Calculated properties

We ran HSE on a C vacancy near the interface of SiO2 on 4H-SiC(11-20) (at a depth of 2.2 Å in the 4H-SiC from interface 2, site bound to 4 Si) (remark: one site in one model; the defect moves or rebonds away from this site) and found that its net spin moment (charge state 0) is 0.00 μB and its shortest distance across the vacancy, Si-Si (charge state 0) is 3.10 Å.
When a Si dangling bond (backed by three O) with added F (charge 0; 3.9 Å into the amorphous SiO2 from the interface; nearest its centre are Si at 0.8 Å, F at 0.8 Å and O at 2.0 Å) in a stack of model 3 of the SiO2/Si(001) interface is calculated with PBEsol on HSE06 geometries (remark: atoms' shifts narrowly missed their lab check; one small model of the interface), the initial-state O 1s binding-energy shift caused by the defect (one atom 4.7 Å from the defect's centre) is 0.02 eV.
We ran ωB97M-V on the gas-phase reaction Ga(acac) + H2O → Ga(OH) + Hacac (acac: acetylacetonato) (remark: not checked against measurements; the saddle lies below the separated products; the barrier from the reactants' complex may be much higher) and found that its activation enthalpy at 298 K (one step, from separated reactants) is 15.4 kJ/mol, its Gibbs energy of activation at 298 K and 1 bar (one step, from separated reactants) is 56 kJ/mol, its Gibbs energy of activation at 500 K and 1 bar (one step, from separated reactants) is 86 kJ/mol, its Gibbs energy of activation at 700 K and 1 bar (one step, from separated reactants) is 116 kJ/mol and its activation entropy at 298 K and 1 bar (one step, from separated reactants) is -138 J/(mol K).
When the gas-phase reaction SnF4(C2H4) → SnF4 + C2H4 is calculated with a collision-limit estimate on ωB97M-V//PBE0-D3(BJ) (remark: not checked against measurements; a ligand is only loosely held), the log10 of an upper bound on the high-pressure rate constant in s⁻¹ (200 °C) is 12.6.
When aqueous [Ru(C6H4N3)(H2O)5]⁺ (octahedral, singlet, ligand bound by 1 ring N; ligand, in any protonation state: benzotriazole) is calculated with B3LYP-D4/C-PCM with 12 explicit outer waters, the mean bond length from Ru to the ligand's ring N is 1.995 Å, the mean bond length from Ru to water is 2.158 Å, the number of hydrogen bonds donated to the outer waters is 9 and the number of hydrogen bonds accepted from the outer waters is 7.
When silicon nitride (Si3N4) in P6_3/m (β-Si3N4 structure, (10-10)[-12-10] shear, other stress components relaxed) is calculated with r²SCAN, the shortest Si-N distance (among the unstrained crystal's neighbours, at the highest stress) is 1.68 Å and the longest Si-N distance (among the unstrained crystal's neighbours, at the highest stress) is 1.82 Å.
We ran TASK on r2SCAN+rVV10 geometries on a wurtzite AlN(0001) capacitor with short-circuited Pd(110) electrodes (ferroelectric: 8 cation layers, single domain, electrodes: FCC Pd strained to the ferroelectric, interfaces: abrupt) (remark: not checked against measurements) and found that its out-of-plane electric field in the film (negative if it opposes the polarization) is -5.6 MV/cm.
When the reaction Si-CH3 + H2S → Si-SH + CH4 of one molecule with one Si-CH3 bond in non-crystalline SiCN hydrogenated to 39 at.% H (cell formula Si36N22C28H54) (saddle-point configuration for a single 1.88 Å bond chosen for a low saddle-point energy, nearest neighbours 1 N and 3 C for the attacked Si, 3 H and 1 Si for the leaving C, angles to the bond at the latter 106°, 112° and 116°) is calculated with r2SCAN+rVV10 (remark: the glass is a bond-switching model), the Bader charge of the attacked Si is 2.76 e, the Bader charge of the leaving C is -0.41 e, the Bader charge of the molecule's S is -0.56 e and the Bader charge of the transferred H is 0.13 e.